{"compound": "the reaction HCOOH* → HCOO* + H* on Mo(110) precovered with 2.3 (Cp) per nm²", "system": "1.75 nm² cell", "method": "harmonic transition-state theory on r2SCAN+rVV10//rev-vdW-DF2", "remark": "the same calculation in rev-vdW-DF2 missed its lab check on clean surfaces' barriers", "lg(k_fwd/s⁻¹) at 200 °C": 9.2, "lg(k_fwd/s⁻¹) at 300 °C": 9.9, "lg(k_fwd/s⁻¹) at 400 °C": 10.3, "base-10 logarithm of the per-site reverse rate constant in s⁻¹ at 300 °C and unit coverages": -3.1}
{"compound": "fluorine incorporated in place of oxygen in the amorphous InGaZnO₄ network", "system": "charge -1, as a fluoride ion, with two electrons trapped near it, with F bonded to Ga at 2.00 Å, In at 2.15 Å", "method": "DFT-r2SCAN", "remark": "a learned potential made the glass; in a larger cell the conduction band may take its electrons", "highest harmonic vibrational frequency of the defect atoms (host fixed) [cm-1]": 357, "QTAIM charge of that F atom [e]": -0.79}